{"formula": "ZnTe (F-43m) with Br on 1.56% of the Te sites (2.8×10²⁰ cm⁻³)", "case": "periodic array of neutral dopants, at the undoped r2SCAN+rVV10 lattice, no spin-orbit coupling", "xc": "r2SCAN", "remark": "not checked against measurements", "band velocity relative to the undoped band's (corrected for the array's band folding, at the Fermi surface)": 0.99, "spectral weight kept by the unfolded band (at the Fermi surface) [%]": 97, "share of the band on Br (at the Fermi surface) [%]": 1.1, "share of the band on the replaced atom before doping (at the Fermi surface) [%]": 0.7}
{"formula": "3C-SiC", "case": "substitutional O on the C site adjacent to a C antisite on the Si site, 3C polytype, charge +1, spin 1/2, about C3v symmetry, nucleus: C with 1 C at 1.56 Å and 3 Si at 1.92 to 1.94 Å, 1.56 Å from the atom with the most spin, mean of 3 alike", "xc": "HSE06", "isotropic ¹³C hyperfine coupling a [MHz]": -16.5, "axial ¹³C hyperfine coupling b (A∥ = a + 2b) [MHz]": 1.31, "net spin on the atom (in its Voronoi cell) [electrons]": 0.013, "net s spin on the atom (in its PAW sphere) [electrons]": -0.003, "net p spin on the atom (in its PAW sphere) [electrons]": -0.008}
{"formula": "amorphous oxide with a metal composition of In:Ga:Zn = 3:2:1", "case": "In atom (bonded to 5 O at 2.03 to 2.37 Å), undefected host, quenched structure no. 3", "xc": "LAK on r2SCAN geometries", "remark": "such values missed their lab check, which had only other elements; a learned potential made the glass", "quadrupole coupling C_Q of ¹¹⁵In [MHz]": 179}
{"formula": "WS₂", "case": "S PKA, 2H, PKA with 3 W neighbours, 150 atoms, T = 0 K, r2SCAN+rVV10 lattice, direction [-0.18 -0.82 1 0.12], 50° from the closest bond vector, passing 0.8 Å from the W atom 3.9 Å ahead, one run with E_PKA = 11.9 eV", "xc": "r2SCAN molecular dynamics", "potential energy over the perfect crystal's (at 442.15 fs) [eV]": 9.01}
{"formula": "diffusion of the pair of substitutional S and a vacancy on Si sites along the (011) twin boundary in C54 TiSi2", "case": "lattice parameters labelled so that a < b < c", "xc": "PBEsol", "remark": "not checked against measurements", "segregation energy from the same defect in bulk TiSi2 (negative if bound) [eV]": -0.59}
{"formula": "adsorbed C atom on Ir(100)", "xc": "RPBE//rev-vdW-DF2", "remark": "the same calculation in rev-vdW-DF2 missed its lab check", "formation energy (against CH4(g) and H2(g)) [eV]": 1.21}
{"formula": "first transition state in the aqueous cleavage of the Si-N bond of Si(OSiH3)3-NHSiH3 (a cluster model of silicon oxynitride) by HO2⁻ (keeping its O-O bond)", "case": "3 further explicit waters, etchant at 1 mol/L, associative path; at this point: Si-O forms", "xc": "ωB97M-V/SMD//B3LYP-D4", "Si-N Wiberg bond order (bond to the leaving group)": 0.81, "intrinsic atomic orbital charge on the central Si [e]": 1.84, "intrinsic atomic orbital charge on the leaving N [e]": -1.18, "Si-O Wiberg bond order (forming bond)": 0.17}
{"formula": "C-type Sc₂O₃", "case": "H interstitial defect adjacent to a Sc vacancy, charge 0, on the Sc site with 6 O at 2.08 to 2.16 Å, atom: O with 1 H at 0.98 Å and 3 Sc at 2.15 to 2.24 Å, 1.0 Å from the defect", "xc": "HSE06 ΔSCF on r2SCAN geometries", "remark": "such values missed their lab check", "core-level O 1s binding-energy shift (relative to the perfect crystal) [eV]": 1.53}
{"formula": "InGaZnO₄", "sg": "P2/m", "case": "Zn antisite on the Ga site adjacent to a Ga antisite on the Zn site, ordered-cation model, N↑ − N↓ equivalent to 1 μB at q = +1 and 0 μB at q = 0, q = +1 not in its lowest-energy configuration but a metastable one", "xc": "DD-r2SCAN", "mass-weighted displacement ΔQ between the charge states (+1/0) [amu^½ Å]": 3.27, "largest displacement of an atom between the charge states (+1/0) [Å]": 0.18}
{"formula": "F-passivated 2×1 Si(100) surface with each dimer atom capped by a single F", "case": "one impact of a neutral 25 eV Cl atom, perpendicular incidence, path 1.31 Å from one Si lying 2.5 Å below the top and 0.63 Å from a second Si lying 3.9 Å below the top, slab temperature 0 K, depths referenced to the highest host atom, positive downward", "xc": "r2SCAN molecular dynamics", "remark": "one trajectory, not a mean", "depth of the projectile (at 33.2 fs) [Å]": -0.20, "depth of the projectile (at 38.6 fs) [Å]": 0.43, "depth of the projectile (at 62.6 fs) [Å]": 2.52, "depth of the projectile (at 125.6 fs) [Å]": 3.50, "depth of the projectile (at 237.1 fs) [Å]": 4.06, "depth of the projectile (at 343.9 fs) [Å]": 1.94}
{"formula": "Co", "sg": "P6₃/mmc", "case": "pulled along [0001] under a steady isostatic pressure of 4 GPa, otherwise free to deform, stress and strain zeroed after pressurization", "xc": "PBEsol", "volume change (at 1% tensile strain) [%]": 0.6, "volume change (at 2.5% tensile strain) [%]": 1.4, "volume change (at 5% tensile strain) [%]": 3.0, "volume change (at 7.5% tensile strain) [%]": 4.6, "volume change (at 10% tensile strain) [%]": 6.4}
{"formula": "AlSb (F-43m) with Te on 3.12% of the Sb sites (5.4×10²⁰ cm⁻³)", "case": "periodic array of neutral dopants, at the undoped r2SCAN+rVV10 lattice, site symmetry -43m", "xc": "r2SCAN", "remark": "not checked against measurements", "mean nearest-neighbor distance of Te [Å]": 2.756, "displacement of Te from the lattice site [Å]": 0.00, "mean nearest-neighbor distance of the replaced atom in the undoped host [Å]": 2.667}
{"formula": "beta-Ga₂O₃", "sg": "C2/m", "case": "substitutional Li on the Ga site adjacent to substitutional In on the Ga site, charge -1, spin 1/2, on the Ga site with 4 O at a mean 1.84 Å and the Ga site with 6 O at a mean 2.00 Å, about C1 symmetry, nucleus: In with 6 O at 2.06 to 2.21 Å, part of the defect, 2.17 Å from the atom with the most spin", "xc": "DD-PBE0 on HSE06 geometries", "remark": "the isotropic part lacks core polarization", "isotropic ¹¹⁵In hyperfine coupling a [MHz]": -98.8, "axial ¹¹⁵In hyperfine coupling b (A∥ = a + 2b) [MHz]": -3.25}
{"formula": "HfZrO₄", "sg": "Pc", "case": "substitutional Y on the Zr site adjacent to substitutional N on the O site, polar orthorhombic polymorph, (001) planes occupied alternately by hafnium and zirconium, defect of net charge 0 at the oxygen position 2.04 to 2.13 Å from 2 Hf and 2.17 Å from 1 Zr", "xc": "r2SCAN", "Bader charge of Hf (one atom 2.8 Å from the defect's centre) [e]": 2.61, "Bader charge of Zr (one atom 3.1 Å from the defect's centre) [e]": 2.65, "Bader charge of O (one atom 3.1 Å from the defect's centre) [e]": -1.36, "Bader charge of O (one atom 3.3 Å from the defect's centre) [e]": -1.33, "Bader charge of O (one atom 3.5 Å from the defect's centre) [e]": -1.34, "Bader charge of O (one atom 3.8 Å from the defect's centre) [e]": -1.32}
{"formula": "HfO₂ layer on the (001) surface of germanium", "case": "Ge dangling bond (backed by three Ge) (charge 0; spin moment 1 μB; 0.4 Å into the Ge from the interface; nearest its centre are Ge at 0.0 Å, Ge at 2.5 Å and Ge at 2.5 Å) in a stack", "xc": "PBEsol on HSE06 geometries", "remark": "atoms' shifts narrowly missed their lab check; one small model of the interface; includes a wider rearrangement of the stack", "initial-state Ge 2p binding-energy shift caused by the defect (one atom 3.7 Å from the defect's centre) [eV]": 0.00, "initial-state Ge 2p binding-energy shift caused by the defect (one atom 3.8 Å from the defect's centre) [eV]": 0.02, "initial-state Hf 4f binding-energy shift caused by the defect (one atom 3.9 Å from the defect's centre) [eV]": 0.17, "initial-state Ge 2p binding-energy shift caused by the defect (one atom 4.0 Å from the defect's centre) [eV]": -0.03, "initial-state O 1s binding-energy shift caused by the defect (one atom 4.0 Å from the defect's centre) [eV]": 0.13, "initial-state Hf 4f binding-energy shift caused by the defect (one atom 4.0 Å from the defect's centre) [eV]": 0.15}
{"formula": "m-HfO₂", "case": "substitutional Nb on the Hf site adjacent to substitutional La on the Hf site, charge -1, spin 1/2, about C1 symmetry, nucleus: O with 1 Nb at 2.04 Å and 2 Hf at 2.07 to 2.12 Å, 2.04 Å from the atom with the most spin", "xc": "HSE06", "principal ¹⁷O hyperfine value (smallest in size) [MHz]": -4.54, "principal ¹⁷O hyperfine value (middle in size) [MHz]": 6.20, "principal ¹⁷O hyperfine value (largest in size) [MHz]": 8.16, "core-polarization part of the isotropic ¹⁷O hyperfine coupling [MHz]": 1.25}
{"formula": "ZrC", "sg": "Fm-3m", "case": "Pt migration by the vacancy mechanism, on Zr's site, paired with a vacancy of Zr", "xc": "r2SCAN", "Bader charge of Pt (at the transition state) [e]": -0.08, "magnetic moment of Pt (at the transition state) [μB]": 0, "relaxation volume (at the transition state) [Å³]": 0.9, "shortest Pt-C distance (at the transition state) [Å]": 2.19}
{"formula": "Sb on the Si site near the interface of SiO₂ on Si₃N₄", "case": "1.3 Å into the amorphous SiO2 from interface 2, at a site bonded to 1 N + 3 O, Fermi level at the VBM of amorphous Si3N4, against rhombohedral Sb and Si", "xc": "r2SCAN", "remark": "one site in one model; not checked against measurements", "formation energy (charge +1) [eV]": 5.61, "formation energy (charge 0) [eV]": 5.19, "formation energy (charge -1) [eV]": 5.65}
{"formula": "substitutional indium on an copper site in a-Cu₅₀Ta₅₀", "case": "averaged over sites", "xc": "RPBE on r2SCAN geometries", "remark": "the same calculation in r2SCAN missed its lab check; a learned potential made the glass; only 1 site gave a value; sites were chosen for an easy hop of the host's atom", "activation energy of the vacancy hop relative to Cu's own (barrier difference less binding) [eV]": -0.24}
{"formula": "Si-terminated HfSi(210) slab with Hf(CH₃O) adsorbed (bulk axes b < c < a)", "xc": "rev-vdW-DF2", "remark": "this method missed its lab check", "formation energy (against Hf(s), CH4(g), H2O(g) and H2(g)) [eV]": 0.11}
{"formula": "amorphous oxide with a metal composition of In:Ga:Zn = 2:1:3", "case": "Zn atom (bonded to 4 O; 3.85 Å from the defect) at an O vacancy holding two H (charge 0; as two H on metals; the missing O was bonded to 3 In and 1 Zn; nearest metals In at 2.0 Å, Zn at 2.3 Å, In at 2.5 Å, In at 2.5 Å and Zn at 2.6 Å)", "xc": "r2SCAN", "remark": "such values missed their lab check; a learned potential made the glass", "quadrupole coupling C_Q of ⁶⁷Zn [MHz]": -17.8, "field-gradient asymmetry η": 0.79}
{"formula": "RuO₂(ads) on RuAl(110) with Al/Ru termination", "xc": "detailed balance with unit sticking on optB88-vdW//rev-vdW-DF2", "remark": "the same calculation in rev-vdW-DF2 missed its lab check on binding energies", "log10 of the desorption rate constant in s⁻¹ (200 °C)": -37.8, "log10 of the desorption rate constant in s⁻¹ (300 °C)": -28.0, "log10 of the desorption rate constant in s⁻¹ (400 °C)": -21.3}
{"formula": "La₂Si₂O₇ (amorphous)", "case": "reaction La-O + HCl → La-Cl + H-O of one molecule with one La-O bond, at one representative 2.51 Å La–O bond, attacked La coordinated by 7 O, leaving O by 1 Si and 2 La at 97° and 136° to that bond", "xc": "r2SCAN+rVV10", "remark": "a learned potential made the glass; other bonds change too; the molecule falls apart with no barrier; the attacked bond doesn't fully break; includes a lasting rearrangement of the glass", "zero-point correction to the reaction energy (from the free gas and the empty glass) [eV]": 0.15}
{"formula": "rutile TiO2", "sg": "P42/mnm", "case": "Os on Ti's site, charge -1, spin 1/2, about C2h symmetry, nucleus: O with 3 Ti at 1.95 to 1.96 Å, 4.09 Å from the atom with the most spin, mean of 4 alike", "xc": "r2SCAN on HSE06 geometries", "quadrupole coupling eQVzz/h of ¹⁷O [MHz]": 1.36, "net spin on the atom (in its Voronoi cell) [electrons]": 0.002}